{"compound": "AgPd6As", "space_group": "No. 12", "method": "DFT (r2SCAN)", "unscreened Drude ħω_p [eV]": 4.57, "smallest principal value of unscreened ħω_p [eV]": 4.43, "plasmonic figure of merit −ε′/ε″ at 633 nm": 0.47, "αs (opaque sample) [%]": 35, "VLT (10 nm film) [%]": 28, "hyperbolic bandwidth [eV]": 0.00}
{"compound": "Ba2BiFeO6", "space_group": "Fm-3m", "method": "r2SCAN+U", "K0 [GPa]": 141}